Compound; Space group; Case; Method; Remark; Result
ordered Ba₀.₇₅Sr₀.₂₅O; #65; -; DFT-r2SCAN; -; "min. optical phonon freq. at Γ (imag. as negative) 63.72 cm^-1; average ε_∞ 3.813; orientationally averaged refractive index in the long-wavelength limit 1.953"
ordered Sc₃Al₀.₅Ga₀.₅Si₂; #12; (001)-plane biaxial strain: -1.6%; DFT-PBEsol; -; min. optical phonon freq. at Γ (imag. as negative) 114.8 cm^-1
CdBe₃Te₄; #160; -; DFT-r2SCAN; -; "min. optical phonon freq. at Γ (imag. as negative) 33.82 cm^-1; average ε_∞ 7.126; orientationally averaged refractive index in the long-wavelength limit 2.669; double refraction (n_e − n_o) 0.074"
Be4Zn4S7Se; P3m1; -; DFT-PBEsol; -; "min. optical phonon freq. at Γ (imag. as negative) 40.09 cm^-1; average ε_∞ 5.806; κ_l,avg (300 K) 23.25 W/m·K; in-plane (⊥ c) lattice thermal conductivity at room temperature 26.74 W/m·K; c-axis phonon thermal conductivity κ_ph at room temperature 16.29 W/m·K; average κ_L at room temperature (isotopically pure) 25.40 W/m·K"
Li₃PO₄; #121; -; SevenNet-0 (machine-learned potential); -; min. optical phonon freq. at Γ (imag. as negative) 222.1 cm^-1
Sc₃ZnAl₂; #123; (110)-plane biaxial strain: +1.5%; HSEsol; -; min. optical phonon freq. at Γ (imag. as negative) 118.1 cm^-1
V2Pt3Zn; P4/mmm; -0.75% uniaxial strain along [001]; DFT-r2SCAN; -; min. optical phonon freq. at Γ (imag. as negative) 67.33 cm^-1
LaNiO₂; #123; (001)-plane biaxial strain: -1.6%; DFT-HSE06; doubtful; min. optical phonon freq. at Γ (imag. as negative) -179.3 cm^-1